| formula | space group | system | functional | result |
|---|---|---|---|---|
| InGa2Te3 | C2/m | gap: HSE06, wavelength: 589, thickness: 500 | DFT (r2SCAN) | calculated Kane energy of the transition across the least direct gap 0.48 eV |
| Ti2NbMo2(11-20) | R-3m, no. 166 | - | DFT (r2SCAN) | work function 4.4 eV |